{"formula": "As2 Gd1 Ni4", "sg": "No. 136", "case": "(100) facet, 7.2 Å thick film", "xc": "DFT-r2SCAN", "work function φ [eV]": 4.69}
{"formula": "Ti2ZrMoSe8", "case": "sheet", "xc": "DFT-HSE06", "work function φ [eV]": 5.70}
{"formula": "Cu2 Rh1", "sg": "No. 164", "case": "(0001) facet, 6.3 Å thick film", "xc": "DFT-r2SCAN", "work function φ [eV]": 5.05}
{"formula": "ScSeCl", "case": "neutral Cl-on-Se antisite in a sheet, 36-atom cell", "xc": "MS-PBEl", "work function φ [eV]": 4.30}
{"formula": "Cu5 Mg4 Zn1", "sg": "No. 123", "case": "(110) facet, 6.5 Å thick film", "xc": "DFT-HSE06", "work function φ [eV]": 4.02}
{"formula": "Ir1 Ni4 Sc5", "sg": "No. 123", "case": "(110) facet, 4.4 Å thick film", "xc": "DFT-r2SCAN", "work function φ [eV]": 3.30}
{"formula": "Ag1 Al4 Ge2 Y1", "sg": "No. 166", "case": "(11-20) facet, 8.4 Å thick film", "xc": "HISS", "work function φ [eV]": 4.25}
{"formula": "Cu1 Ge2 Hf1", "sg": "No. 129", "case": "(101) facet, 3.5 Å thick film", "xc": "r2SCAN+SOC", "work function φ [eV]": 4.40}
{"formula": "Hg2 U1", "sg": "No. 191", "case": "(10-11) facet, 9.8 Å thick film", "xc": "PBEsol+SOC", "work function φ [eV]": 4.00}
{"formula": "Co1 Sn4", "sg": "No. 125", "case": "(101) facet, 8.3 Å thick film", "xc": "DFT-r2SCAN", "work function φ [eV]": 4.42}
{"formula": "BaYAg2", "sg": "P4/mmm", "case": "(110) surface, 8.0 Å film", "xc": "DFT-PBEsol", "work function φ [eV]": 2.72}
{"formula": "Ba9 Ga4", "sg": "No. 87", "case": "(001) facet, 8.4 Å thick film", "xc": "DFT-HSE06", "work function φ [eV]": 2.40}
{"formula": "ScAgZn2", "sg": "Fm-3m", "case": "(110) surface, 13.5 Å film", "xc": "DFT-r2SCAN", "work function φ [eV]": 3.97}
{"formula": "CoAg2Al2", "sg": "R3m", "case": "(11-20) surface, 5.6 Å film", "xc": "DFT-HSE06", "work function φ [eV]": 4.03}
{"formula": "Mn3Fe4", "sg": "C2/m", "case": "(100) surface, 8.0 Å film", "xc": "DFT-HSE06", "remark": "doubtful", "work function φ [eV]": 4.01}
{"formula": "Cs2WBr6 (cesium hexabromotungstate(IV))", "sg": "No. 225", "case": "(111) facet, 18.3 Å thick film", "xc": "BEEF-vdW", "work function φ [eV]": 4.25}